Simulation summary

[BEEF-vdW] K6B2AsP3 (P1): formation enthalpy = -0.44 eV atom⁻¹
[r2SCAN+rVV10] hexagonal Hf4GeC2S (#187): formation enthalpy = -1.27 eV atom⁻¹
[SCAN+rVV10] BaY2O4 (Cmcm) (remark: doubtful: it includes the strain energy of another functional's geometry): formation enthalpy = -3.69 eV atom⁻¹
[PBEsol] tetragonal Au2CdGeTe4 (#82): formation enthalpy = -0.07 eV atom⁻¹